{"compound": "ZnSrSi", "space_group": "#62", "method": "MACE-MPA-0 (machine-learned potential)", "B_0 [GPa]": 50}
{"compound": "SnMgSb2", "space_group": "#122", "method": "PET-OMAD-S (machine-learned potential)", "B_0 [GPa]": 43}
{"compound": "AgAuNi2Sb4", "space_group": "#10", "method": "r2SCAN", "B_0 [GPa]": 95}
{"compound": "ordered Cs0.25Rb0.75GdS2", "space_group": "#166", "system": "with the lattice vectors of CsRb3Gd4Se8", "method": "r2SCAN", "B_0 [GPa]": 26}
{"compound": "PdCoSr6Ba4", "space_group": "#47", "method": "MACE-MPA-0 (machine-learned potential)", "B_0 [GPa]": 14}
{"compound": "ordered In0.625Ga0.375Te0.5Se0.5", "space_group": "#156", "method": "MACE-MPA-0+D3(BJ) (machine-learned potential)", "B_0 [GPa]": 25}
{"compound": "GaBSb2", "space_group": "#160", "method": "r2SCAN", "B_0 [GPa]": 70}
{"compound": "Tl2NiF6", "space_group": "#164", "method": "PET-MAD-S 1.6 (machine-learned potential)", "B_0 [GPa]": 29}
{"compound": "BaSe2Te", "space_group": "#113", "method": "MACE-MPA-0 (machine-learned potential)", "B_0 [GPa]": 28}
{"compound": "He (helium)", "space_group": "#225", "system": "pressure: 4 GPa", "method": "LDA", "B_0 [GPa]": 24}
{"compound": "As2Se3 (arsenic selenide)", "space_group": "#164", "method": "vdW-DF3-opt2", "B_0 [GPa]": 40, "experimental value": "As2Se3 (amorphous): bulk modulus = 14.37 GPa (298 K, adiabatic)"}
{"compound": "Sc3Ca2O6", "space_group": "#12", "method": "MACE-MPA-0 (machine-learned potential)", "B_0 [GPa]": 95}
{"compound": "HgRuBa2N", "space_group": "#123", "method": "LDA", "B_0 [GPa]": 77}
{"compound": "IrRb4S4", "space_group": "#12", "method": "HISS", "remark": "not the ground state", "B_0 [GPa]": 20}
{"compound": "Ge3Sn2S2Te3", "space_group": "R3m", "method": "PET-OMat-S (machine-learned potential)", "B_0 [GPa]": 31}
{"compound": "NaHTe", "space_group": "#129", "method": "BEEF-vdW", "remark": "doubtful: it relaxed to a cell whose proportions differ from the given one's by over 8%", "B_0 [GPa]": 5}
{"compound": "Hf2WVC4", "space_group": "#166", "method": "MACE-MPA-0 (machine-learned potential)", "B_0 [GPa]": 316}
{"compound": "Co5Cr", "space_group": "#123", "method": "MACE-MPA-0 (machine-learned potential)", "B_0 [GPa]": 211}
{"compound": "Ta7CaO9", "space_group": "#123", "method": "HSE06", "B_0 [GPa]": 241}
{"compound": "SiO2 (silica)", "space_group": "#4", "method": "PBEsol", "B_0 [GPa]": 18, "experimental value": "SiO2 (amorphous, fused silica): bulk modulus = 38 GPa"}
{"compound": "Li5HF4", "space_group": "#166", "method": "SG4", "B_0 [GPa]": 62}
{"compound": "Al3PtRu2", "space_group": "#123", "method": "PBEsol", "B_0 [GPa]": 214}
{"compound": "CrMnB8", "space_group": "#10", "method": "PBEsol", "B_0 [GPa]": 284}
{"compound": "MgY3Al2", "space_group": "P4/mmm", "method": "r2SCAN", "B_0 [GPa]": 58}
{"compound": "Cr2CdC", "space_group": "R3m", "method": "MACE-MPA-0 (machine-learned potential)", "B_0 [GPa]": 165}
{"compound": "GaNaSb", "space_group": "#12", "method": "PBEsol", "B_0 [GPa]": 28}
{"compound": "CdNb2Ti", "space_group": "#131", "method": "PET-OMat-S (machine-learned potential)", "B_0 [GPa]": 125}
{"compound": "ZnBaGe2O6", "space_group": "#148", "system": "with the lattice vectors of SrZnGe2O6", "method": "MACE-MPA-0 (machine-learned potential)", "B_0 [GPa]": 144}
{"compound": "Hf2Sn", "space_group": "I4/mcm", "method": "PET-OMAD-S (machine-learned potential)", "B_0 [GPa]": 116}
{"compound": "Pt2Cu2Zn", "space_group": "R-3m", "method": "PET-OMat-S (machine-learned potential)", "B_0 [GPa]": 167}
{"compound": "AlCuMg2S4", "space_group": "#121", "method": "PBEsol", "B_0 [GPa]": 71}
{"compound": "CuGa2PSe2", "space_group": "I-4m2", "method": "PET-OMAD-S (machine-learned potential)", "B_0 [GPa]": 72}